Computed values

gas-phase negative ion formation via e⁻ + NFCl → NF + Cl⁻ by B2GP-PLYP-D3(BJ)//ωB97X-D3(BJ) (remark: not checked against measurements) -> thermochemical threshold at 0 K -1.65 eV